DFT results

SnZnSe2 (tin zinc selenide) (space group R3m, #160), two-dimensional (2D) nanosheet, 3-layer-thick film
functional: PBE+D3(BJ)
mean NN distance: 2.561 Å
geometric thickness (center to center of the outermost atoms): 20.56 Å
mean spacing of neighbouring layers: 7.841 Å

RuPd2NiGe2 (space group P-4m2), (001) surface, 19.5 Å film
functional: DFT (PBE)
mean NN distance: 2.482 Å
height difference between the highest and lowest nuclei in the film: 17.29 Å
separation of the closest pair of atoms: 2.446 Å

Nb2SnS (niobium tin sulfide) (space group Imm2, #44), (010) slab, film thickness 7.1 Å
functional: DFT (PBEsol)
mean NN distance: 2.547 Å
height difference between the highest and lowest nuclei in the film: 5.990 Å
separation of the closest pair of atoms: 2.414 Å

TiSn2S6 (space group C2/m), sheet, 2 layers
functional: PBE+D3(BJ)
mean NN distance: 2.499 Å
geometric thickness (center to center of the outermost atoms): 8.832 Å
mean spacing of neighbouring layers: 5.752 Å

ferroelectric LN (space group R3c, #161), (11-20) slab, film thickness 5.1 Å
functional: r2SCAN meta-GGA
mean NN distance: 1.851 Å
height difference between the highest and lowest nuclei in the film: 4.754 Å
separation of the closest pair of atoms: 1.781 Å

NaCl-type tin monotelluride, (110) slab, film thickness 9.1 Å
functional: r2SCAN meta-GGA
mean NN distance: 2.972 Å
height difference between the highest and lowest nuclei in the film: 6.862 Å
separation of the closest pair of atoms: 2.971 Å

Nb4CN2 (space group I4/mmm, #139), (100) slab, film thickness 4.4 Å
functional: DFT (PBE)
mean NN distance: 2.154 Å
height difference between the highest and lowest nuclei in the film: 2.687 Å
separation of the closest pair of atoms: 2.118 Å

Cd2HgSeTe2 (space group P3m1, #156), (11-20) slab, film thickness 9.0 Å
functional: DFT (PBEsol)
mean NN distance: 2.693 Å
height difference between the highest and lowest nuclei in the film: 7.556 Å
separation of the closest pair of atoms: 2.601 Å

fcc nickel, (111) slab, film thickness 16.2 Å
functional: DFT (PBE)
mean NN distance: 2.476 Å
height difference between the highest and lowest nuclei in the film: 14.16 Å
separation of the closest pair of atoms: 2.466 Å

boron nitride (BN) (space group P-6m2, #187), two-dimensional (2D) nanosheet, 2-layer-thick film
functional: rev-vdW-DF2
mean NN distance: 1.450 Å
geometric thickness (center to center of the outermost atoms): 3.283 Å
mean spacing of neighbouring layers: 3.282 Å

Mg3Cd3S3Te2Se (space group P31m), (10-10) surface, 19.5 Å film
functional: DFT (PBE)
mean NN distance: 2.537 Å
height difference between the highest and lowest nuclei in the film: 18.25 Å
separation of the closest pair of atoms: 2.382 Å

bcc Fe (space group Im-3m), (001) surface, 9.9 Å film
functional: DFT (PBE)
mean NN distance: 2.441 Å
height difference between the highest and lowest nuclei in the film: 8.516 Å
separation of the closest pair of atoms: 2.432 Å

YAl2Ge2 (space group P-3m1), (11-20) surface, 8.5 Å film
functional: DFT (PBEsol)
mean NN distance: 2.610 Å
height difference between the highest and lowest nuclei in the film: 6.767 Å
separation of the closest pair of atoms: 2.533 Å

monoclinic ZrO2 (space group P21/c), (010) surface, 7.9 Å film
functional: DFT (PBE)
mean NN distance: 2.021 Å
height difference between the highest and lowest nuclei in the film: 6.824 Å
separation of the closest pair of atoms: 1.924 Å

Ta2VC3 (tantalum vanadium carbide) (space group I4/mmm, #139), (110) slab, film thickness 8.8 Å
functional: DFT (PBE)
mean NN distance: 2.081 Å
height difference between the highest and lowest nuclei in the film: 6.700 Å
separation of the closest pair of atoms: 1.956 Å

PbCdTe2 (lead cadmium telluride) (space group R-3m, #166), (11-20) slab, film thickness 6.6 Å
functional: DFT (PBEsol)
mean NN distance: 2.916 Å
height difference between the highest and lowest nuclei in the film: 4.569 Å
separation of the closest pair of atoms: 2.803 Å

digallium pentatelluride (Ga2Te5) (space group I4/m, #87), (100) slab, film thickness 11.8 Å
functional: r2SCAN meta-GGA
mean NN distance: 2.668 Å
height difference between the highest and lowest nuclei in the film: 11.03 Å
separation of the closest pair of atoms: 2.582 Å

KMnS2 (potassium manganese sulfide) (space group C2/c, #15), (001) slab, film thickness 9.7 Å
functional: DFT (PBE)
remark: doubtful
mean NN distance: 2.451 Å
height difference between the highest and lowest nuclei in the film: 9.069 Å
separation of the closest pair of atoms: 2.116 Å

GaAlB2N4 (space group P3m1, #156), (11-20) slab, film thickness 4.3 Å
functional: DFT (PBE)
mean NN distance: 1.585 Å
height difference between the highest and lowest nuclei in the film: 3.155 Å
separation of the closest pair of atoms: 1.426 Å

EuAl2Si2 (europium aluminum silicide) (space group P-3m1, #164), (11-20) slab, film thickness 6.3 Å
functional: DFT (PBE)
mean NN distance: 2.598 Å
height difference between the highest and lowest nuclei in the film: 4.513 Å
separation of the closest pair of atoms: 2.467 Å

GaAlSb2 (gallium aluminum antimonide) (space group Pmc2_1, #26), (010) slab, film thickness 15.0 Å
functional: r2SCAN meta-GGA
mean NN distance: 2.646 Å
height difference between the highest and lowest nuclei in the film: 13.10 Å
separation of the closest pair of atoms: 2.592 Å

TaNb2C3 (space group I4/mmm), (001) surface, 20.0 Å film
functional: DFT (PBEsol)
mean NN distance: 2.180 Å
height difference between the highest and lowest nuclei in the film: 17.84 Å
separation of the closest pair of atoms: 2.071 Å

dicobalt carbide (Co2C) (space group Pnnm, #58), (001) slab, film thickness 5.7 Å
functional: DFT-LDA
mean NN distance: 1.821 Å
height difference between the highest and lowest nuclei in the film: 4.234 Å
separation of the closest pair of atoms: 1.797 Å

HfZrSeS5 (space group Pm, #6), two-dimensional (2D) nanosheet, 1L nanosheet
functional: PBE+D3(BJ)
mean NN distance: 2.387 Å
geometric thickness (center to center of the outermost atoms): 6.133 Å
lattice parameter a: 3.619 Å
cell parameter along the b axis: 5.051 Å